Computed values

Calculations on a (112̄0) slab of rhombohedral Fe1 Ni1 Pd1 Pt1 in R3m (8.0 Å film) with PET-OMat-S (machine-learned potential) yield a surface formation energy of 1.95 J m⁻².